DFT results

| compound | symmetry | case | expt. | functional | remark | result |
|---|---|---|---|---|---|---|
| ScTiCu | P4/nmm | - | - | r2SCAN meta-GGA | - | mass per unit volume 4.970 g cm⁻³; average distance from each atom to its closest neighbor 2.708 Å; a-axis length 3.089 Å; cell parameter along the c axis 10.95 Å; mean distance between the scandium site and the 13 closest atoms 3.125 Å |
| ScNi<sub>2</sub> | Fd-3m | +1% axial strain in the [001] direction | - | r2SCAN meta-GGA | - | mass per unit volume 6.695 g cm⁻³; average distance from each atom to its closest neighbor 2.553 Å; minimum first-shell distance around Sc 2.833 Å; distance from scandium to the furthest atom in its first coordination sphere 2.968 Å; mean lateral strain ε<sub>lat</sub> -0.347 % |
| WIr<sub>2</sub> | C2/m | - | - | r2SCAN meta-GGA | - | mass per unit volume 21.45 g cm⁻³; average distance from each atom to its closest neighbor 2.710 Å; a-axis length 10.03 Å; b-axis length 2.760 Å; cell parameter along the c axis 6.555 Å; angle β between the conventional lattice vectors a and c 104.0 ° |
| AlGaSSe<sub>2</sub> | Cm | Cm-ordered, unlike-pair fraction 57% | - | HSE06 hybrid DFT | - | mass per unit volume 3.887 g cm⁻³; average distance from each atom to its closest neighbor 2.289 Å; a-axis length 6.787 Å; b-axis length 11.41 Å; cell parameter along the c axis 6.786 Å; angle β between the conventional lattice vectors a and c 111.2 ° |
| MnFeNi<sub>6</sub> | P4/mmm | - | - | DFT (PBEsol) | - | mass per unit volume 8.955 g cm⁻³; average distance from each atom to its closest neighbor 2.461 Å; a-axis length 3.500 Å; cell parameter along the c axis 7.007 Å; mean distance between the manganese site and the 12 closest atoms 2.489 Å |
| Ta<sub>2</sub>SiGe | Pmmm | - | - | r2SCAN meta-GGA | - | mass per unit volume 11.88 g cm⁻³; average distance from each atom to its closest neighbor 2.607 Å; a-axis length 3.570 Å; b-axis length 3.799 Å; cell parameter along the c axis 4.769 Å; mean distance between the tantalum site and the 12 closest atoms 2.878 Å |
| YOs<sub>3</sub>B<sub>2</sub> | P6/mmm | - | - | r2SCAN meta-GGA | - | mass per unit volume 14.16 g cm⁻³; average distance from each atom to its closest neighbor 2.335 Å; a-axis length 5.524 Å; cell parameter along the c axis 3.024 Å; mean distance between the osmium site and the 4 closest atoms 2.197 Å |
| Nb<sub>3</sub>Fe<sub>2</sub>Cu | P4/mmm | - | - | DFT (PBEsol) | - | mass per unit volume 8.835 g cm⁻³; average distance from each atom to its closest neighbor 2.635 Å; a-axis length 3.058 Å; cell parameter along the c axis 9.123 Å; mean first-shell distance ⟨R⟩ for the Nb site 2.784 Å |
| CrRhNi6 | P4/mmm | - | - | DFT (PBEsol) | - | mass per unit volume 9.645 g cm⁻³; average distance from each atom to its closest neighbor 2.458 Å; a-axis length 3.525 Å; cell parameter along the c axis 7.025 Å; mean distance between the rhodium site and the 12 closest atoms 2.518 Å |
| AuSn<sub>4</sub> | I4<sub>1</sub>/a | - | AuSn4 (Aea2): density = 8.931 g/cm³ (297.8 K, specific gravity of alloy at this composition) | r2SCAN meta-GGA | - | mass per unit volume 8.519 g cm⁻³; average distance from each atom to its closest neighbor 2.911 Å; a-axis length 6.347 Å; cell parameter along the c axis 13.00 Å; shortest Au–X distance (X any atom) 2.911 Å |
| BaAu<sub>2</sub>O<sub>2</sub> | I4<sub>1</sub>/amd | - | - | r2SCAN meta-GGA | - | mass per unit volume 9.773 g cm⁻³; a-axis length 6.003 Å |
| BaCaTi<sub>2</sub>O<sub>6</sub> | Pmm2 | - | - | HSE06 hybrid DFT | - | mass per unit volume 5.030 g cm⁻³; average distance from each atom to its closest neighbor 2.011 Å; a-axis length 3.879 Å; b-axis length 5.573 Å; cell parameter along the c axis 5.637 Å; mean distance between the calcium site and the 12 closest atoms 2.777 Å |
| A15 Ta<sub>3</sub>Au | - | +1.2% axial strain in the [110] direction | - | r2SCAN meta-GGA | - | mass per unit volume 17.27 g cm⁻³; average distance from each atom to its closest neighbor 2.685 Å; minimum first-shell distance around Ta 2.605 Å; distance from tantalum to the furthest atom in its first coordination sphere 3.234 Å; mean lateral strain ε<sub>lat</sub> -0.458 % |
| Mg<sub>5</sub>Ag<sub>6</sub>Al | Immm | - | - | r2SCAN meta-GGA | - | mass per unit volume 6.249 g cm⁻³; average distance from each atom to its closest neighbor 2.792 Å; a-axis length 4.634 Å; b-axis length 6.530 Å; cell parameter along the c axis 13.97 Å; mean distance between the aluminum site and the 14 closest atoms 3.003 Å |
| CoTi2Se4 | C2/m | - | - | DFT (PBEsol) | - | mass per unit volume 6.483 g cm⁻³; average distance from each atom to its closest neighbor 2.439 Å; a-axis length 12.90 Å; b-axis length 3.494 Å; cell parameter along the c axis 5.999 Å; angle β between the conventional lattice vectors a and c 116.9 ° |
| MnB<sub>2</sub> (manganese diboride) | P6/mmm | - | density = 5.344 g/cm³ (X-ray), a = 3.009, c = 3.039 Å | DFT (PBEsol) | not the ground state | mass per unit volume 5.772 g cm⁻³; average distance from each atom to its closest neighbor 1.890 Å; a-axis length 2.971 Å; cell parameter along the c axis 2.881 Å; mean distance between the manganese site and the 12 closest atoms 2.240 Å |
| Ti2Co2Ag | P4/mbm | - | - | r2SCAN meta-GGA | - | mass per unit volume 7.760 g cm⁻³; average distance from each atom to its closest neighbor 2.525 Å; a-axis length 6.942 Å; cell parameter along the c axis 2.854 Å; mean distance between the titanium site and the 6 closest atoms 2.489 Å |
| LaCaPO | R-3m | - | - | r2SCAN meta-GGA | - | mass per unit volume 4.094 g cm⁻³; average distance from each atom to its closest neighbor 2.489 Å; a-axis length 4.410 Å; cell parameter along the c axis 32.65 Å; mean distance between the calcium site and the 4 closest atoms 2.810 Å |
| In<sub>2</sub>B<sub>2</sub>N<sub>3</sub>As | P3m1 | - | - | r²SCAN+rVV10 | - | mass per unit volume 4.911 g cm⁻³; average distance from each atom to its closest neighbor 1.927 Å; a-axis length 2.711 Å; cell parameter along the c axis 19.56 Å; mean first-shell distance ⟨R⟩ for the In site 2.922 Å |
| Cu3SeF8 | C222 | - | - | r2SCAN meta-GGA | - | mass per unit volume 4.137 g cm⁻³; average distance from each atom to its closest neighbor 1.969 Å; a-axis length 5.350 Å; cell parameter along the c axis 6.388 Å; mean distance between the selenium site and the 6 closest atoms 1.957 Å |
| Sn<sub>2</sub>SiSe<sub>3</sub>S | Cc | - | - | r2SCAN meta-GGA | - | mass per unit volume 4.332 g cm⁻³; average distance from each atom to its closest neighbor 2.353 Å; a-axis length 11.52 Å; b-axis length 7.682 Å; cell parameter along the c axis 9.605 Å; angle β between the conventional lattice vectors a and c 105.4 ° |
| In2AsPS6 | Pmmn | - | - | HSE06 hybrid DFT | - | mass per unit volume 3.280 g cm⁻³; average distance from each atom to its closest neighbor 2.292 Å; a-axis length 7.195 Å; b-axis length 8.124 Å; cell parameter along the c axis 9.145 Å |
| LuB12 | Fm-3m | - | density = 4.866 g/cm³ (X-ray density), a = 7.464 Å (UB12 type) | DFT (PBEsol) | - | mass per unit volume 4.965 g cm⁻³; average distance from each atom to its closest neighbor 1.779 Å; a-axis length 7.415 Å; mean distance between the lutetium site and the 24 closest atoms 2.755 Å |
| GdO2 | P42/mnm | - | - | DFT (PBEsol) | - | mass per unit volume 6.911 g cm⁻³; average distance from each atom to its closest neighbor 2.218 Å; a-axis length 5.054 Å; cell parameter along the c axis 3.561 Å; shortest Gd–X distance (X any atom) 2.218 Å |
| Y2CoWO6 | No. 148 | spins alternating (0001) planes | - | r2SCAN meta-GGA | - | mass per unit volume 7.352 g cm⁻³; average distance from each atom to its closest neighbor 2.040 Å |
| La<sub>2</sub>NiAlO<sub>6</sub> | R-3 | (10-10)-layered antiferromagnetic order | - | r2SCAN meta-GGA | - | mass per unit volume 6.835 g cm⁻³; average distance from each atom to its closest neighbor 1.995 Å |
| In<sub>2</sub>B<sub>2</sub>Al<sub>3</sub>Sb<sub>7</sub> | R3m | - | - | r2SCAN meta-GGA | - | mass per unit volume 5.035 g cm⁻³; average distance from each atom to its closest neighbor 2.543 Å; a-axis length 4.270 Å; cell parameter along the c axis 74.23 Å; mean first-shell distance ⟨R⟩ for the Sb site 2.617 Å |
| Mo<sub>4</sub>Ag | I4/m | - | - | r2SCAN meta-GGA | - | mass per unit volume 10.22 g cm⁻³; average distance from each atom to its closest neighbor 2.704 Å; a-axis length 7.070 Å; cell parameter along the c axis 3.195 Å; mean distance between the silver site and the 14 closest atoms 2.954 Å |
| Mn<sub>2</sub>V<sub>3</sub>Pt<sub>2</sub>Ni<sub>3</sub> | P4/mmm | - | - | DFT (PBEsol) | - | mass per unit volume 11.03 g cm⁻³; average distance from each atom to its closest neighbor 2.548 Å; a-axis length 2.629 Å; cell parameter along the c axis 18.05 Å; mean distance between the vanadium site and the 12 closest atoms 2.598 Å |
| Ba<sub>2</sub>Ta<sub>3</sub>O<sub>8</sub> | C2/m | - | - | r2SCAN meta-GGA | - | mass per unit volume 7.729 g cm⁻³; average distance from each atom to its closest neighbor 2.117 Å; a-axis length 12.55 Å; b-axis length 6.519 Å; cell parameter along the c axis 5.259 Å; angle β between the conventional lattice vectors a and c 109.2 ° |
| Ga<sub>5</sub>AlN<sub>3</sub>P<sub>3</sub> | P3m1 | - | - | r2SCAN meta-GGA | - | mass per unit volume 4.575 g cm⁻³; average distance from each atom to its closest neighbor 2.067 Å; a-axis length 3.497 Å; cell parameter along the c axis 17.49 Å; mean distance between the phosphorus site and the 4 closest atoms 2.275 Å |
| CaRuO<sub>3</sub> (calcium ruthenium trioxide) | P6<sub>3</sub>/mmc | - | - | r2SCAN meta-GGA | - | mass per unit volume 5.281 g cm⁻³; average distance from each atom to its closest neighbor 2.065 Å; a-axis length 5.510 Å; cell parameter along the c axis 13.57 Å; mean distance between the calcium site and the 12 closest atoms 2.768 Å |